Computed values

Q: What does DFT-r2SCAN give for a Zn atom (bonded to 3 O; 3.82 Å from the defect) at an O vacancy (charge +2; the missing O was bonded to 3 In and 1 Ga; nearest metals In at 2.0 Å, Ga at 2.2 Å, In at 2.4 Å, In at 2.8 Å and Zn at 3.5 Å) in low-density a-InGaZnO4 (ρ = 4.75 g/cm³) (remark: not checked against measurements; a learned potential made the glass; without the cell's charged background, about 0.2 eV higher per unit of positive charge; with the core hole its sign may differ)?
A: The initial-state Zn 1s core-level binding energy shift relative to the Zn average in the defect-free film is 0.45 eV and the Zn 1s binding energy shift in the initial-state approximation, relative to the same atom without the defect is -0.36 eV.